Computed values

At the RPBE ΔSCF on r2SCAN+rVV10 geometries level, an N atom (bonded to 2 C and Hf, and to Ni of the surface) of intact adsorbed HfCp(NMe2)3 on clean NiSi(010) slab (Miller indices referred to the Pnma cell with b shortest) (areal coverage of 0.44 per square nanometer) (remark: not checked against measurements; the thin slab distorts; the surface is metastable, as it has a lower form) shows a core-level N 1s binding-energy shift (relative to N bonded to 2 C and Hf in gaseous HfCp(NMe2)3, a mean over 3 such atoms, after adding the adsorbate-free surface's work function) of 0.59 eV.
At the DD-r2SCAN level, Mn incorporated on the In sublattice (Mn_{In}) in bixbyite In2O3 (In site with 6 O ligands, mean bond length 2.19 Å, net spin moment 3 μB when the charge is +1 and 4 μB when it is 0, metastable geometry at charge +1) shows a generalized coordinate change ΔQ, charge states +1/0 of 2.54 amu^½ Å and a largest atomic displacement between the +1 and 0 charge states of 0.30 Å.
According to rev-vdW-DF2, O3 adsorbed on Rh(111) precovered with 3.0 PF3 per nm² (1.01 nm² cell) (remark: an adsorbed state may be short-lived; only a state on top of the layer, and a chemisorbed one may have been missed; it may split as it lands) has an O–O bond length in the adsorbate of 1.28 Å.
At the r2SCAN+rVV10 level, a surface Ni atom (bonded to 9 Ni, and to Mo of the adsorbate; 0.1 Å below the adsorbate-free surface's top heavy atom) beside reacted MoO2Cl2 (split into ClMoO2 (on Ni) and Cl (on Ni)) on adsorbate-free Ni(111) (areal coverage of 1.20 per square nanometer) (remark: other products may be lower) shows a shortest Ni–Ni bond length of 2.35 Å, a largest bonded Ni–Ni distance of 2.60 Å and a r(Ni_surf–Mo_ads) of 2.24 Å.
At the HSE06 on r2SCAN+rVV10 geometries level, Cl_S-doped HfS2 (P-3m1) at 2.08% site fraction, 6.2×10²⁰ Cl/cm³ (bulk layered structure, periodically repeated neutral impurities, r2SCAN+rVV10 lattice of the pure host, spin-orbit coupling not included) (remark: this method missed its lab check) shows a theoretical ΔEg (undoped host, same electron density, jellium background) of -0.010 eV, an optical effective mass of the undoped host with the same number of electrons added in a jellium background of 0.653 m_e and an unscreened ωp of the jellium-compensated pristine host at equal electron concentration of 1.14 eV.
According to ωB97M-V/SMD//B3LYP-D4, the breaking of the Sc-O bond in a cluster model of Sc2O3, ScCl2(H2O)-OSc(OH)2(H2O), by HF with H3O⁺ participation in the aqueous phase (extra explicit H2O: 3, etchant: 1 mol/L, preassociated, pathway: metal binds incoming ligand first) (remark: this method missed its lab check; the metal has fewer neighbors than in many solids, so may react far more easily than its film; the metal may hold too few waters; ωB97M-V's barriers on metals are below measured ones; forms with a further bridge, which can be much lower, were left out) has an overall free-energy barrier ΔG‡ (25 °C, largest climb from the reactants or any earlier minimum) of 44.4 kJ mol⁻¹ and a log10 of the reaction rate per bond in 1/s from the Eyring equation at 25 °C with the preassociated etchant complex at 1 M of 5.0.
At the ωB97X-D3(BJ) level, the gas-phase TS for protolytic formation of SiH3OCH2CH3 from SiH3N(CH3)2 and CH3CH2OH with release of HN(CH3)2 (on the singlet surface) shows a breaking Si–N bond length of 1.86 Å, a bond order (Mayer) of the Si–N bond undergoing cleavage of 0.79, a breaking H–O bond length of 1.24 Å, a bond order (Mayer) of the H–O bond undergoing cleavage of 0.45, a distance between the Si and O atoms of the bond being made of 2.07 Å and a Mayer bond index for the forming Si-O bond of 0.48.
According to r2SCAN+rVV10, antipolar Pbca-HfO2 with 6.25% of the host cations replaced by indium and 1.56% of the oxygen sites left vacant to compensate (0% biaxial strain relative to the polar phase's (001) plane, lowest-energy orientation for this phase, one Hf30In2O63 SQS cell) (remark: not checked against measurements) has a min(apc, bpc, cpc) of 5.028 Å, an intermediate pseudocubic lattice parameter of 5.042 Å and a largest pseudocubic lattice parameter of 5.232 Å.
According to LAK on r2SCAN geometries, a Zn atom (bonded to 4 O at 1.89 to 2.20 Å) in amorphous Ga-Zn-O with Ga:Zn = 1:5 (sample 3, generated by quenching, no defect introduced) (remark: such values missed their lab check; a learned potential made the glass; the sign means little, as η is near 1) has a QCC C_Q for Zn-67 of 28.0 MHz.
According to r2SCAN+rVV10, a C atom (in C6H5CoO; bonded to O and Co, and to Pd of the surface) of the adsorbed product of the step CoCp(CO)2 → Co(C5H5)(CO)* + CO* on adsorbate-free Pd(111) (areal coverage of 0.95 per square nanometer) (remark: may be in another magnetic state; the product may have lower forms) has a bond distance R(C–O) of 1.18 Å, a bond distance R(C–Co) of 1.82 Å, a C–Pd(surf) bond length of 2.02 Å and a vertical distance above the highest heavy atom of the adsorbate-free surface of 2.0 Å.
According to DFT (PBEsol), the 8-formula-unit KTaO3 perovskite supercell with 1 Na substituted for K (stress-free, space group Pm-3m, pseudocubic axes a ≤ b ≤ c) (remark: not checked against measurements) has an a of 3.982 Å, a unit cell parameter b of 3.982 Å, a lattice parameter c of 3.982 Å, a formula-unit volume of 63.13 Å3 and an average cation–anion–cation bond angle between linked octahedra of 179.6 deg.
According to DFT (r2SCAN), an In atom (with a share of the trapped electrons; neighbours O at 2.06, 2.08, 2.20 and 2.24 Å; nearest metal In at 3.01 Å; 1.96 Å from the defect) at an O vacancy (charge 0; the missing O was bonded to 3 In and 1 Ga; nearest metals In at 1.7 Å, In at 2.0 Å, Ga at 2.4 Å, In at 2.7 Å and In at 3.6 Å) in amorphous In-Ga-O with In:Ga = 3:1 (remark: such values missed their lab check, which had only other elements; a learned potential made the glass; the sign means little, as η is near 1) has a ¹¹⁵In quadrupolar coupling constant C_Q of 195 MHz and an asymmetry ηQ of the quadrupole coupling tensor of 0.90.